r²SCAN predicts that a 2H-NiAgO₂(101̄1) slab (P6₃/mmc, No. 194) (outermost layer Ag (out of AgO), subsurface O (out of AgO) and Ni and, on the other side, outermost layer O, subsurface Ag (out of AgO), Ni, O (out of AgO) and O) has a mean specific surface energy of 1.00 J m⁻² and a mean direction-averaged surface stress (tensile positive) of 2.4 N/m.
r²SCAN with HSE06 band edges predicts that the Fᵢ defect in YCN₂F (P2₁/m, No. 11) (remark: further charges may be stable) has a number of unpaired electrons (q = 0) of 1 and a number of unpaired electrons (q = -1) of 0.00.